r2SCAN gives a triclinic Na2Cr2O7(101) slab (space group P-1) (spin-restricted) a γ_surf of 0.19 J m-2.

r2SCAN predicts that a trigonal La12Ag3InGe4S28(01-12) slab (space group P3) (remark: perhaps lowered by a distortion) has a γ_surf of 0.59 J m-2.

r²SCAN+rVV10 predicts that a triclinic Ca5Ge3O11(100) slab (space group P-1) has a γ_surf of 0.99 J m-2.

r2SCAN predicts that a cubic Ca2Ir(110) slab (space group Fm-3m) has a γ_surf of 0.78 J m-2.